Calculated properties

| crystal | symmetry | theory | result |
|---|---|---|---|
| Mg4Rh3 | I4/mmm | r2SCAN | nearest neighbours (Mg–Rh) 2.63 Å |
| Yb2CdPb | Fm-3m, #225 | r2SCAN | interband ε2 (0.5 eV) 52; interband ε2 (0.75 eV) 46; interband ε2 (1 eV) 40; interband ε2 (1.25 eV) 32; interband ε2 (1.5 eV) 35; interband ε2 (2 eV) 17 |
| Fe3Ir2Pt | P4/mmm | r2SCAN | states at the Fermi level per eV per atom of its element (Fe 3d) 0.54; states at the Fermi level per eV per atom of its element (Ir 5d) 0.45; states at the Fermi level per eV per atom of its element (Pt 5d) 0.25 |
| Rb3Ag2CaF9 | P-3m1 | r2SCAN | electron mass (in the ab plane) 3.0 m_e; electron mass (along c) 19 m_e |